Simulation summary

Calculations on W<sub>2</sub>Be<sub>2</sub>BN<sub>5</sub> (R3m, #160) with DFT-r2SCAN yield a volume of 8.3 Å³ per atom.